Computed values

Formula; System; Theory; Remark; Interatomic distance between bonded O and H atoms [angstrom]; Interatomic distance between bonded O and Si atoms [angstrom]; Donated H-bond length (H···N) [angstrom]
(101) surface of α-cristobalite SiO2 with OCH3 at a coverage of 4.9 nm⁻²; "surface O atom (bonded to H and Si; donating an H bond to N; 0.8 Å below the adsorbate-free surface's top heavy atom) beside reacted aniline (split into C7H9N (with CH3 from the slab, with no bond to the surface) and H (on O)), surface coverage 0.61 nm⁻²"; r2SCAN+rVV10; other products may be lower; 1.00; 1.60; 1.75